low-density a-InGaZnO4 model with ρ = 5.24 g·cm⁻³, O atom (bonded to 3 In; 3.61 Å from the defect) at interstitial H (charge -1; as a hydroxyl; nearest metals Zn at 2.4 Å, In at 2.7 Å, Zn at 2.8 Å, In at 2.9 Å and In at 2.9 Å) / r2SCAN (remark: not checked against measurements; a learned potential made the glass; it may ionize in a larger cell; metals trap two of the electrons, and in HSE06 such forms are almost never as stable as charge +1; without the cell's charged background, about 0.2 eV higher per unit of positive charge; with the core hole its sign may differ) / initial-state O 1s binding-energy shift (relative to its element's mean in the defect-free film): -0.14 eV / initial-state O 1s binding-energy shift (relative to the same atom without the defect): -0.36 eV